| crystal | space group | system | method | result |
|---|---|---|---|---|
| Pt3Pd2Zn4 | P-3m1 | - | OFR2 | density of states within about 0.2 eV of the Fermi energy 0.276 states/eV per atom |
| Cd2Ge2P3As | C2 | - | r²SCAN | mean Ge–neighbor distance (4 nearest neighbors) 2.363 angstrom |
| ordered HfS0.75Se0.75Te0.5 | No. 1 | neutral missing S atom (site 3 of 3), 24-atom host supercell | v2-sregTM | density of states within about 0.4 eV of the Fermi energy 0.335 states/eV per atom |
| Al5N3O3 | Pmm2 | neutral O vacancy (2-fold site), 44-atom cell | HSE06 | mean outward displacement of first-shell atoms from the defect site -0.155 angstrom; maximum atomic displacement in the host lattice 0.184 angstrom |
| MgScCu4 | No. 216 | - | PBEsol | density of states within about 0.4 eV of the Fermi energy 0.509 states/eV per atom; G_Hill 58.00 GPa; modulus of elasticity (Hill average) 149.1 GPa; elastic stiffness c11 174.9 GPa; elastic stiffness c12 86.43 GPa; elastic stiffness c44 69.52 GPa |
| (110)-oriented Zr3S surface | No. 82 | 15.2 Å thin film | PBEsol | calculated bandgap 0.0 eV |
| Y4InSnC2 | P-6m2 | - | r2SCAN+rVV10+SOC | density of states within about 0.4 eV of the Fermi energy 0.454 states/eV per atom |
| RhCo3 | No. 194 | neutral H interstitial, supercell of 24 atoms, under cobalt-rich conditions | PBEsol | formation enthalpy -0.1 eV |